free-standing wz-GaN(10-10) (bulk space group P6_3mc, thickness of 7 cation layers), clean slab | one-shot HSE06 on r²SCAN+rVV10 orbitals and geometries (remark: this method missed its lab check; the k-mesh can miss a band edge) | ionisation potential from the bulk valence band maximum averaged over the two faces: 6.59 eV
oxidation of the Ge–Ge bond in the germanium cluster model Ge(GeH3)3–GeH3 by HO2⁻ in aqueous solution, extra explicit H2O: 3, etchant: 1 mol/L, reaction type: multistep oxidation | ωB97M-V/SMD//B3LYP-D4 (remark: this method missed its lab check) | G(reactant complex) − G(separated reactants) at 25 °C: 15.0 kJ/mol | relative Gibbs free energy of the intermediate at 25 °C (bond broken and not replaced, separated reactants = 0): 64.4 kJ/mol | Gibbs energy of the second transition state relative to the separated reactants (Ge-O forms and O-O breaks, 25 °C): 112.6 kJ/mol | relative free energy of the product complex (PC) at 25 °C, with the sum of the isolated reactants set to zero: -306.5 kJ/mol
second intermediate in the aqueous cleavage of the Si-Si bond of SiH(OSiH3)2-SiH3 (a cluster model of silicon's native oxide) by OH⁻, 3 further explicit waters, etchant at 1 mol/L, associative path; at this point: with the bond broken and a new group on the center | ωB97M-V/SMD//B3LYP-D4 | IAO charge on the central Si atom: 1.68 e | partial charge on the leaving silicon from intrinsic atomic orbital analysis: -0.31 e
amorphous TiO2 with 4.1 OH per nm², reaction C4H12NOSi* + H2 → C4H13NOSi + H* at a full inhibitor layer of bis(dimethylamino)dimethylsilane (bound by SiMe2(NMe2)2 + H* → SiC4H12N* + C2H7N; 2.0 per nm²), 1.46 nm² cell, gas at 10 Pa | transition-state theory on optB88-vdW//r²SCAN+rVV10 (remark: r2SCAN+rVV10 missed its lab check on layers' densities and losses; one patch of a glass that a learned potential made) | activation energy of the reaction from the adsorbed state, from the local Arrhenius slope at 250 °C: 1.79 eV | log k (base 10, k in s⁻¹) for the surface reaction from the adsorbed state at 250 °C: -5.7 | log10 of the back-reaction rate constant in s⁻¹ at 250 °C: 11.8 | Arrhenius activation energy for desorption of the gaseous product at 250 °C: 1.03 eV | log10 k in s⁻¹ for the product desorption step at 250 °C: 8.8 | log10 of the probability of reaction per gas-surface collision at 250 °C: -22.5
low-density amorphous structure of InGaZnO4 at 5.24 grams per cubic centimetre, In atom (bonded to 5 O; 3.89 Å from the defect) at interstitial H (charge -1; as H on metal; nearest metals Ga at 1.6 Å, Ga at 2.5 Å, In at 2.7 Å, Ga at 3.2 Å and Ga at 3.8 Å) | LAK on r²SCAN geometries (remark: such values missed their lab check, which had only other elements; a learned potential made the glass; usually not the lowest form at this charge) | indium-115 quadrupolar coupling C_Q: -136 MHz
fluorine-terminated m-HfO2(-111) with a F surface density of 18.3 nm⁻², reaction HfCl* + F* + HCl(g) → HfCl2* + HF(g) at a top Hf atom (originally bonded to already come out onto the surface, 6.3 Å from its site, and has 6 F), reconstructed surface, 1.31 nm² cell | RPBE//r²SCAN+rVV10 (remark: not checked against measurements; the surface has many rebuilt forms, and lower ones may exist; the surface is metastable, as it has a lower form) | ligand uptake energy (negative = exothermic): 0.32 eV
bare Ru(0001), reaction MoOF4 → MoOF3* + F*, 1.01 nm² cell | r²SCAN+rVV10 (remark: this method missed its lab check on barriers; a higher saddle may lie on the way; the adsorbed molecule has a nearly broken bond) | activation barrier from the adsorbed state: 0.20 eV
hydroxyl-covered monoclinic ZrO2(-111) with a bridging OH density of 4.5 × 10¹⁴ cm⁻², surface Zr atom (bonded to 6 O; 1.4 Å below the adsorbate-free surface's top heavy atom) beside intact adsorbed acetic acid, adsorbate coverage of 0.75 per nm² | r²SCAN ΔSCF on r²SCAN+rVV10 geometries (remark: its lab check passed, but had no case like this; its calibration, in a metal, may not carry over; at best metastable, as a reacted form is lower; a bond of the surface opens; less sure for a transition metal in a compound) | BE(Zr 3d5/2) relative to E_vac of the surface prior to adsorption (single-line experimental calibration): 186.40 eV
monoclinic HfO2 (P2_1/c, monoclinic), carbon in an interstitial position (C_i), net spin moment: 0 μB for charge 0, 1 μB for charge -1, metastable defect configuration for charge 0 | r²SCAN (remark: one charge is never the lowest (negative U); this method missed its lab check) | acceptor ionization energy (0/−): 2.94 eV | (0/−) thermodynamic transition level below the conduction band edge: 1.65 eV
monoclinic (P21/c) ZrO2 where Y and Ti occupy 12.5% and 6.25% of the cation sites and compensating vacancies occupy 3.12% of the O sites, relaxed lattice parameters and positions (zero stress), one Zr26Y4Ti2O62 SQS, no configurational averaging | HSE06 on r²SCAN+rVV10 geometries (remark: not checked against measurements) | calculated energy gap (counting any defect levels): 4.62 eV
bare Pd(110) following chlorine adsorption, 1.2 × 10¹⁴ cm⁻² Cl added, 0.86 nm² surface cell | r²SCAN+rVV10 (remark: its electronic state is in doubt; r2SCAN+rVV10's magnetism here may be an artefact) | mean QTAIM (Bader) atomic charge in the starting surface, surface Pd subsequently bonded to 1 added Cl: -0.02 e | mean net atomic charge (Bader) after modification, surface Pd with 1 added Cl neighbors: 0.12 e | initial mean bond distance to back-bonded Pd neighbors, intact bonds, for surface Pd that takes up 1 added Cl: 2.707 Å | average backbond length to Pd after the modification for surface Pd bound to 1 of the added Cl (intact backbonds only): 2.743 Å
Si(110) with a monolayer of H (one on each outermost Si atom), etch step H(g) → H (on the site's own Si), with the surface's Si-Si (the named bond) parted (the first reaction of H• near the Si-Si back bond of (*Si)(*SiH)SiH2; once the site has reacted with 1 H2), 1.25 nm² surface cell | r²SCAN+rVV10 | change in outward dipole moment per cell from the initial surface to the adsorbed products: -0.03 e Å
sinoite (Si2ON2), bismuth-for-silicon substitution (Bi_Si) | HSE | d_min(Bi–O), q = +1: 1.96 Å | bismuth displacement from the lattice site in the +1 charge state: 0.16 Å | d_min(Bi–O), q = 0: 2.10 Å | bismuth displacement from the lattice site in the 0 charge state: 0.41 Å | d_min(Bi–N), q = -1: 2.15 Å | bismuth displacement from the lattice site in the -1 charge state: 0.63 Å
transition state for formation of CH3N(CH3)SiH2SiCl3 and H2 from SiH3N(CH3)2 and SiHCl3 by homogeneous vapor-phase silylation, singlet PES | ωB97X-D3(BJ) | d(H–H) of the forming bond: 1.00 Å | Mayer BO (H-H, forming): 0.40
ZB InP, silicon–vacancy defect pair (Si_In–V_In), q = -2, point group Cs | HSE06 at r²SCAN's lattice (remark: further local modes may be missing) | mean Si–P distance over 4 neighbors of the defect Si atom in a 64-site cell with one k-point: 2.312 Å
SiCl2N(C(CH3)(NCH3))(CH3) adsorbed on Si-terminated IrSi(011) (axes b < a < c) | r²SCAN+rVV10//rev-vdW-DF2 (remark: the same calculation in rev-vdW-DF2 missed its lab check; some starts fell apart, so it may be short-lived) | formation energy, gas references CH4, NH3, SiH4, HCl and H2: -0.45 eV
loss of a C atom from COH* to the Rh(211) surface, leaving OH* + C* | RPBE//rev-vdW-DF2 (remark: not checked against measurements) | ΔrE for separately adsorbed species: -0.36 eV
NaTl-type LiZn | RPBE (remark: not checked against measurements) | resistivity–mean free path product, constant-λ approximation: 9.01 ×10⁻¹⁶ Ω m²
gas-phase reaction AlH2(NiPr2) → AlH2 + NiPr2 | ωB97M-V//PBE0-D3(BJ) (remark: not checked against measurements) | bond dissociation enthalpy, ΔH_298: 397.1 kJ/mol | Gibbs free energy of reaction at 298 K and 1 bar: 343 kJ/mol | Gibbs free energy of reaction at 500 K and 1 bar: 307 kJ/mol | Gibbs free energy of reaction at 700 K and 1 bar: 272 kJ/mol
gas-phase dissociative electron attachment e⁻ + triaz → (CH3)2CHNN + NiPr⁻, parent molecule: the neutral radical of the 1,3-diisopropyltriazenido ligand | ωB97M-V//ωB97X-D3(BJ) (remark: not checked against measurements) | Eth (thermochemical, 0 K): 1.42 eV
gas-phase reaction HfCl4 + cyclo[NHSiH2NHSiH2] → Hf(NHSiH2NHSiH2Cl)Cl3, second reactant: a molecular model of a silazane ring of two Si; surface modeled: silicon nitride | CCSD(T)//ωB97X-D3(BJ) (remark: not checked against measurements; the new group bends back onto the metal, which a surface may not allow; a structure keeps a stray imaginary mode) | 298 K reaction enthalpy: -109.5 kJ/mol
antipolar orthorhombic (Pbca) ZrO2 with Sn on 6.25% of the cation sites and uncompensated vacancies on 3.12% of the O sites, stress-free, one quasi-random Zr30Sn2O62 cell | r²SCAN+rVV10 (remark: not checked against measurements) | energy difference from the polar Pca2_1 phase, E − E(Pca2_1): -8.4 meV per formula unit
amorphous In-Zn oxide (In:Zn = 1:1), Zn atom (neighbours O at 1.91, 1.96, 1.97 and 2.04 Å; nearest metal In at 2.91 Å; 3.96 Å from the defect) at interstitial H (charge +1; as a hydroxyl; nearest metals In at 2.3 Å, Zn at 2.5 Å, In at 2.6 Å, In at 2.6 Å and In at 2.9 Å) | HSE06 ΔSCF on r²SCAN geometries (remark: not checked against measurements; a learned potential made the glass; without the cell's charged background, about 0.2 eV higher per unit of positive charge) | EB(Zn 2p) − ⟨EB(Zn 2p, defect-free film)⟩: 0.07 eV
interstitial fluorine at the commensurate Ti(0001)/Al3Sc(111) interface, area per solute 0.87 nm², surface cell ratio 1:4, relative rotation 0°, residual Ti strain -1.6% / -1.6% | RPBE (remark: the same calculation in r2SCAN missed its lab check; an idealized interface, with no sites tried inside the Ti; the conductor would break within itself first) | change in Griffith work of interfacial separation per solute atom (Rice-Wang, negative if embrittling), solute on the Al3Sc fracture surface: -1.32 eV
InGaZnO4:H (R3m, 6.25% substitution on the O site, [H] = 3.1×10²¹ cm⁻³), crystal with Ga and Zn in separate layers, periodic array of neutral dopants, site beside 1 Ga and 3 Zn, at the undoped r2SCAN lattice, no spin-orbit coupling | r²SCAN (remark: not checked against measurements; the Fermi level is uncertain) | Fermi level position above the CBM: 1.414 eV
undercoordinated C atom with three Si neighbours near the interface of 4H-SiC/SiO2 on the polar faces of the 4H-SiC, 0.8 Å into the 4H-SiC from interface 2, the C face, (000-1), of 4H-SiC against SiO2, total charge 0, reaction: C• + H2 → C-H + H | RPBE (remark: one path at one site in one model; the same calculation in HSE06 missed its lab check) | relative energy of the initial state (zero: separated neutral dangling bond and H2 gas molecule): 0.74 eV | TS energy referenced to the separated reactants, neutral dangling bond and gas-phase H2: 0.87 eV | reaction energy from isolated reactants to isolated products: 0.33 eV
Al(Me-amd)(CH3)* → Al(Me-amd)* + CH3* on the Al/Sc-terminated Al3Sc(111) surface, Me-amd: N,N'-dimethylacetamidinate | optB88-vdW//rev-vdW-DF2 (remark: the same calculation in rev-vdW-DF2 missed its lab check) | barrier height from the adsorbed reactant to the transition state: 1.12 eV
bare Co(0001) slab, surface Co atom (bonded to 9 Co, and to C of the adsorbate; 0.2 Å above the adsorbate-free surface's top heavy atom; one of 2 alike) beside reacted W(CO)6 (split into C5O5W (on Co) and CO (on Co)), adsorbate coverage of 1.19 per nm² | RPBE ΔSCF on r²SCAN+rVV10 geometries (remark: its lab check passed, but had no case like this; its calibration, in a metal, may not carry over; other products may be lower; about the mean of a spin-split line) | Co 2p3/2 BE (vs. EF, one-point calibration to experiment): 778.09 eV
gaseous B(SMe)3, name: tris(methanethiolato)borane | PBE0-D3(BJ)//ωB97X-D3(BJ) (remark: not checked against measurements; the ion is at best metastable) | adiabatic EA: -0.21 eV | vertical detachment energy of the anion: 0.90 eV
reaction Al(CH2CHCH2)(N(CH3)2)* → Al(N(CH3)2)* + CH2CHCH2* on Al/Ni-terminated NiAl(110) | harmonic transition-state theory on r²SCAN+rVV10//rev-vdW-DF2 (remark: the same calculation in rev-vdW-DF2 missed its lab check on barriers) | log10 of the rate constant of the forward reaction in s⁻¹ at 200 °C: 4.9 | log10 of the rate constant of the forward reaction in s⁻¹ at 300 °C: 6.3 | log10 of the rate constant of the forward reaction in s⁻¹ at 400 °C: 7.3 | log10 of the reverse rate constant in s⁻¹ at 300 °C, per site at unit coverages: 9.5
interstitial-type F defect in an electrode/dielectric/electrode stack of Pt(111) and amorphous HfO2, interface #1, 1.9 Å from the electrode's outermost atomic layer, 9.9×10¹³/cm² | LAK (remark: one site in one model; only metastable here; run without spin; only its sign was checked against measurements) | ΔΦB,n (> 0 when the effective work function increases): 0.07 eV
unimolecular decomposition of MoCl4I(g) to MoCl4(g) and I(g) | ωB97M-V//ωB97X-D3(BJ) (remark: not checked against measurements) | dissociation energy at 0 K: 0.34 eV